* Cu₂Al, thin (001)-oriented layer, ~11 Å thick, outermost Al replaced by In: DFT (PBEsol) density of states within about 0.2 eV of the Fermi level 0.354 states/eV per atom
* ScHfIrCu in No. 216, (110) face, 9.1 Å thin film: r2SCAN+D3(BJ) density of states within about 0.2 eV of the Fermi level 0.670 states/eV per atom
* Mn₆Rh₅Pd in No. 65, (010) face, 12.7 Å thin film: r2SCAN meta-GGA density of states within about 0.2 eV of the Fermi level 0.695 states/eV per atom, spin polarisation near the Fermi level 40.86 %, largest spin moment on one atom 4.247 μB
* Co2Pt in C2/m, (100) surface, 3.9 Å film: DFT (PBEsol) density of states within about 0.2 eV of the Fermi level 1.284 states/eV per atom, spin polarisation near the Fermi level -77.99 %, largest spin moment on one atom 2.020 μB
* Co₃PdNi₂ in No. 187, (112̄0) face, 3.8 Å thin film: HSE06 hybrid DFT density of states within about 0.2 eV of the Fermi level 0.215 states/eV per atom, spin polarisation near the Fermi level 17.32 %, largest spin moment on one atom 2.289 μB
* La₂Cu₃Si in No. 194, (101̄0) face, 9.5 Å thin film: r2SCAN meta-GGA density of states within about 0.2 eV of the Fermi level 0.579 states/eV per atom
* Ca2PdAu in Fm-3m, (110) surface, 5.0 Å film: r2SCAN+SOC (remark: doubtful) density of states within about 0.2 eV of the Fermi level 0.447 states/eV per atom
* ZrCd in No. 129, (110) face, 6.5 Å thin film: HISS density of states within about 0.2 eV of the Fermi level 0.999 states/eV per atom
* ZrPdGe in No. 11, (010) face, 7.9 Å thin film: r2SCAN meta-GGA density of states within about 0.2 eV of the Fermi level 0.551 states/eV per atom
* CaY₄Rh₅ in No. 123: LDA (VWN) density of states within about 0.2 eV of the Fermi level 0.466 states/eV per atom
* L12 ZrAl₃ in No. 221, (111) face, 7.1 Å thin film: DFT (PBEsol) density of states within about 0.2 eV of the Fermi level 0.490 states/eV per atom
* Ag₄CuZn₅ in No. 123, (110) face, 4.2 Å thin film: DFT (PBEsol) (remark: doubtful) density of states within about 0.2 eV of the Fermi level 0.302 states/eV per atom